DFT results

elementary step Rh(C₂H₄)(acac)* → Rh(C₂H₄)* + acac* over the Rh(211) slab, acac: acetylacetonate; rev-vdW-DF2; Rh-O distance in the transition state (breaking bond): 2.97 Å; magnitude of the transition state's imaginary frequency (rigid slab): 51 cm-1; net Bader charge on the adsorbate in the transition state: -0.54 e; zero-point correction to the forward barrier: -0.02 eV
amorphous In-Ga-Zn-O (In:Ga:Zn = 4:2:3), Zn atom (bonded to 4 O; to 5 O without the defect; 2.67 Å from the defect) at interstitial H (charge +1; as a hydroxyl; nearest metals Zn at 2.3 Å, In at 2.4 Å, Ga at 2.5 Å, Zn at 2.7 Å and In at 3.0 Å); r2SCAN meta-GGA (remark: such values missed their lab check; a learned potential made the glass; includes a lasting rearrangement of the glass; the sign means little, as η is near 1); quadrupole coupling C_Q of ⁶⁷Zn: -9.4 MHz; field-gradient asymmetry η: 0.99
HfZrO₄ in Pc, point defect V_Zr, total spin moment of 1 μB in the -1 charge state and 0 μB in the -2 charge state; HISS (remark: such values missed their lab check); emission width at 0 K (electron capture at charge -1): 0.65 eV
amorphous SiO₂ with 4.1 OH/nm², reaction O-H* + AlMe2(OiPr) → O-AlMe(OiPr)* + CH4 (AlMe2(OiPr) = isopropoxodimethylaluminium) at a full inhibitor layer of bis(dimethylamino)dimethylsilane (bound by SiMe2(NMe2)2 + H* → SiC4H12N* + C2H7N; 2.1 per nm²), less one molecule per cell,, 1.45 nm² periodic slab, gas held at 10 Pa; transition-state theory on r²SCAN+rVV10 (remark: not checked against measurements; one patch of a glass that a learned potential made; the reference layer relaxed to a lower form; the slab has a lower form; with estimated vibrations); log10 of the net rate per site in s⁻¹, ignoring competing reactions (150 °C): -1.7; log10 of the net rate per site in s⁻¹, ignoring competing reactions (250 °C): 0.5; log10 of the net rate per site in s⁻¹, ignoring competing reactions (350 °C): 0.0
wurtzite ZnO in P63mc, Sb on Zn's site, charge +1; r2SCAN meta-GGA (remark: such values missed their lab check, which had only other elements); initial-state Zn 2p binding-energy shift from the perfect crystal (mean over 2 atoms 3.1 Å from the defect's centre): 0.69 eV; initial-state Zn 2p binding-energy shift from the perfect crystal (mean over 2 atoms 3.2 Å from the defect's centre): 0.66 eV; initial-state Zn 2p binding-energy shift from the perfect crystal (mean over 4 atoms 3.4 Å from the defect's centre, the lower in value of 2 sorts there): 0.51 eV; initial-state Zn 2p binding-energy shift from the perfect crystal (one atom 3.4 Å from the defect's centre, the higher in value of 2 sorts there): 0.70 eV; initial-state Zn 2p binding-energy shift from the perfect crystal (mean over 2 atoms 3.5 Å from the defect's centre): 0.70 eV
clean Ru(0001), C atom (bonded to H and 2 C, and to Ru of the surface; one of 2 alike) of intact adsorbed pyridine, surface concentration Γ = 0.99 nm⁻²; r²SCAN ΔSCF on r²SCAN+rVV10 geometries (remark: not checked against measurements); core-level C 1s binding-energy shift (relative to C bonded to H and 2 C in gaseous pyridine, 1.39 and 1.39 Å from its heavy neighbours, after adding the adsorbate-free surface's work function): -1.41 eV; initial-state part of the C 1s shift (relative to C bonded to H and 2 C in gaseous pyridine, 1.39 and 1.39 Å from its heavy neighbours, after adding the adsorbate-free surface's work function): 1.48 eV; final-state (screening) part of the C 1s shift (relative to C bonded to H and 2 C in gaseous pyridine, 1.39 and 1.39 Å from its heavy neighbours, after adding the adsorbate-free surface's work function): -2.89 eV
amorphous In-Ga-Zn-O (In:Ga:Zn = 2:3:1), O atom (bonded to 1 In and 2 Ga at 1.84 to 2.27 Å), pristine, quenched model 1; r2SCAN meta-GGA (remark: such values missed their lab check; a learned potential made the glass); quadrupole coupling C_Q of ¹⁷O: 4.29 MHz; field-gradient asymmetry η: 0.63
a-InGaZnO₄ (low density, 5.24 g/cc), H atom (neighbours Ga at 1.65 Å (which has 3 O), Zn at 1.94 Å (3 O); nearest O at 2.58 and 2.74 Å) at an O vacancy holding one H (charge 0; as H on metal; the missing O was bonded to 1 In, 1 Ga and 1 Zn; nearest metals Ga at 1.9 Å, Zn at 2.3 Å, In at 2.3 Å, Zn at 2.7 Å and In at 3.2 Å); HSE06 on r²SCAN geometries (remark: a learned potential made the glass; it may ionize in a larger cell; this form is never the stable one in HSE06); net s spin on the atom (in its PAW sphere): 0.009 electrons
clean Cu(100), ordered monolayer of the carboxylic acid C11H5F17O2 (R-COOH → RCOO* + ½ H2, R = 1H,1H,2H,2H-perfluorodecyl), 1-molecule cell, 2.63 molecules/nm²; optB88-vdW on rev-vdW-DF2 geometries (remark: not checked against measurements); reaction energy per molecule (from the uncoated surface and the gas, negative if favourable): -2.11 eV
W in Im3̄m, unsupported nanowire of diameter 1.65 nm with its axis along [111], made, periodic cell containing 37 atoms; r2SCAN meta-GGA; mean change in bond length on relaxing from the ideal cut: -1.2 %; largest distance between nuclei across the wire: 15.1 Å
Ba-doped SrTiO₃ perovskite (3 Ba replacing Sr per 4 f.u.), lowest arrangement found, (111) film clamped to the lattice of SrRuO3, space group Pm, pseudocubic axes a ≤ b ≤ c; r²SCAN+rVV10 (remark: this method missed its lab check; for one orientation of the dopants; the cell is polar, so this may be a frozen ferroelectric's response; r2SCAN+rVV10 missed a lab check of how strain shifts anatase's soft mode; omits the quantum motion that keeps real SrTiO3 non-polar); soft-mode frequency along a: 166 cm-1; soft-mode frequency along b: 165 cm-1; soft-mode frequency along c: 165 cm-1; soft-mode share of the ionic permittivity along a: 0.33; soft-mode share of the ionic permittivity along b: 0.10; soft-mode share of the ionic permittivity along c: 0.10
4H-SiC(0001), with one H on each top Si atom, etch step (*C)3SiH + HF(g) → (*C)3SiF + H2(g) (HF replacing H), 0.98 nm² cell; HSE06-D3(BJ)//r²SCAN+rVV10 (remark: on the hexagonally stacked one of this polytype's two terraces); calculated gap of the thin slab with its surface states (before the step): 3.44 eV; highest occupied level of the slab (before the step, relative to vacuum): -6.51 eV; lowest unoccupied level of the slab (before the step, relative to vacuum): -3.07 eV; calculated gap of the thin slab with its surface states (at the transition state): 3.41 eV; calculated gap of the thin slab with its surface states (after the step, with any gaseous product gone): 3.42 eV; highest occupied level of the slab (after the step, with any gaseous product gone, relative to vacuum): -6.71 eV